Formula, Symmetry, Theory, Sommerfeld constant γ [mJ/(mol K²)]
tetragonal Ti₂Nb₂Hg, "I4/mmm, #139", PBEsol with the coupling to phonons, 16.85
BaIrP, P213, PBEsol with the coupling to phonons, 3.06